DFT results

DD-PBE0 on HSE06 geometries gives a Mg atom occupying an Al lattice site (Mg(Al)) in corundum (alumina) (charge 0, spin 1/2, about C1 symmetry, nucleus: Mg with 6 O at 1.90 to 2.34 Å, part of the defect, 2.34 Å from the atom with the most spin) (remark: the isotropic part lacks core polarization) an isotropic HFCC of magnesium-25 of 2.42 MHz and an anisotropic ²⁵Mg hyperfine coupling constant b (A∥ = a + 2b) of -0.44 MHz.